Calculations on a single additional Ti atom in NiSi in Pnma (occupying a Ni site after displacing its Ni atom) with r2SCAN yield a Bader charge on Ti of 1.30 e, a Ti site moment, m(Ti) of 0 Bohr magnetons, a V_rel of 20.9 Å³, a shortest Ti-Si interatomic distance of 2.46 angstrom and a shortest Ti-Ni interatomic distance of 2.46 angstrom.